{"compound": "gas-phase EI fragmentation pathway ZnH(CF3) + e⁻ → [ZnH]⁺ + CF3 + 2e⁻", "method": "CCSD(T)//ωB97X-D3(BJ)", "remark": "not checked against measurements", "thermochemical threshold energy at 0 K [eV]": 11.13}